Simulation summary

| formula | functional | valence offset (film less substrate) [eV] | conduction offset (film less substrate) [eV] |
|---|---|---|---|
| cubic BaZrO₃(110)/tetragonal BaTe₂(101) | r2SCAN+rVV10 with HSE06 band edges | -2.48 | 1.12 |
| rhombohedral SrCN₂(011̄2)/cubic BaSnO₃(100) | r2SCAN+rVV10 with HSE06 band edges | 0.871 | 2.69 |
| wolframite-type InNbO₄(010)/cubic BeSe(110) | r2SCAN+rVV10 with HSE06 band edges | -2.82 | -1.28 |
| cubic LiCl(100)/cubic Ca₃BiN(100) | r2SCAN+rVV10 with HSE06 band edges | -5.13 | 2.05 |